formula & space group & case & theory & remark & result \\
\hline
LiAg$_3$HfSe$_4$ & P-43m, cubic & - & TM & - & CBM effective mass 0.27 m_0 \\
Cd$_4$Bi$_6$O$_{13}$ & Amm2, orthorhombic & - & GGA-PBEsol & - & formation energy per atom -1.1 eV/atom \\
Pb$_4$SiGe$_3$ & R3m, rhombohedral & - & HSE & - & softest optical mode frequency at q = 0 (negative if unstable) 10.07 1/cm \\
HfZrCu$_2$ & P4mm, tetragonal & - & GGA-PBEsol & - & calculated VBM–CBM gap 0.0 eV \\
Al$_6$As$_5$N & P31m, trigonal & - & AM05 & doubtful: it includes the strain energy of another functional's geometry & formation energy per atom -0.5 eV/atom \\
C3FN & P21/m & - & RS-DDH & - & calculated VBM–CBM gap 8.2 eV \\
TiTaWMo & Pm, monoclinic & - & GGA-PBEsol & - & volume 16 Å³ per atom \\
Ta2GeC & P63/mmc & - & DFT-LDA & - & formation energy per atom -0.6 eV/atom \\
AgBSe2 & Cc & - & GGA-PBEsol & - & formation energy per atom 0.0 eV/atom \\
RbMgInCl6 & P312 & on the lattice of RbMgBiCl6 & AM05 & - & calculated VBM–CBM gap 3.6 eV \\
InAl3N4 & P3m1 & on the lattice of GaAl3N4 & r²SCAN & - & average nearest-neighbor distance 1.856 Å; mean bond length between the In site and its 4 nearest neighbours 2.044 Å \\
Ca6SeSTe4 & No. 12 & - & optB88-vdW & - & calculated E$_g$ (direct) 1.683 eV \\
CsK$_3$AuCl$_3$ & Pm-3m, cubic & - & GGA-PBEsol & - & volume 35 Å³ per atom \\
In5NP4 & I-4 & - & GGA-PBEsol & - & formation energy per atom -0.1 eV/atom \\
CdHgS$_2$ & P3m1, trigonal & - & rev-vdW-DF2 & - & formation energy per atom -0.5 eV/atom \\
Na3TeF & Pm-3m & - & DSH & - & calculated E$_g$ (direct) 4.343 eV \\
RbLi2YCl6 & R-3 & at 2 GPa & SG4 & - & calculated VBM–CBM gap 5.2 eV \\
La$_4$Sc$_2$O$_9$ & P3m1, trigonal & fixed La$_4$Y$_2$O$_9$ cell & r2SCANh & - & calculated VBM–CBM gap 4.3 eV \\
Cd$_2$Zr$_2$Zn & I4/mmm, tetragonal & fixed Mg$_2$Zr$_2$Zn cell & GGA-PBEsol & - & electronic density of states near the Fermi level (within about 0.2 eV) 0.730 states/eV per atom; intraband plasma frequency ω$_p$ (isotropic average) 4.384 eV; basal-plane Drude plasma energy ħω_p 5.032 eV; ħω_p,c 2.647 eV; direction-averaged resistivity scaling figure of merit (ρ$_{0λ}$) 13.98 10⁻¹⁶ Ω m²; ρλ figure of merit for basal-plane transport 10.37 10⁻¹⁶ Ω m² \\
Ba$_6$S$_5$Te & C2/m, monoclinic & sheared by +4.5% between the [001] and [010] axes & GGA-PBEsol & without LO-TO splitting & top zone-centre optical mode 218 1/cm \\
VAu$_3$ & P4/nmm, tetragonal & - & MACE-MPA-0 (machine-learned potential) & doubtful: it relaxed to a cell whose proportions differ from the given one's by over 8%; without LO-TO splitting & top zone-centre optical mode 177 1/cm \\
Y$_2$CoPdC & P4/mmm, tetragonal & - & SCAN+rVV10 & - & volume 17 Å³ per atom \\
Sr2Ta2O7 & Cmcm & at 10 GPa & r²SCAN & - & longest O–neighbour distance in the first coordination sphere 2.117 Å; volumetric strain -6.912 % \\
ordered K$_{0.5}$Rb$_{1.5}$Se$_{0.5}$Te$_{0.5}$ & No. 160 & - & GGA-PBEsol & - & CBM effective mass 0.30 m_0 \\